Calculated properties

* ordered Na0.5Li0.5Ta0.5Nb0.5O3 in R3, rhombohedral, +3.6% biaxial strain in the (0001) plane: PBE εzz (z normal to the (0001) plane) -1.593 %
* lead zirconium tin oxide (Pb2ZrSnO6) in R3m, rhombohedral, -0.8% biaxial strain in the (0001) plane: LDA εzz (z normal to the (0001) plane) 0.717 %